Crystal; Space group; Functional; Ta quadrupolar coupling magnitude [MHz]; Frequency of the uppermost Ta NQR line [MHz]
NaCu2TaS4 (sodium copper tantalum sulfide); Ama2; DFT (r2SCAN); 776; 166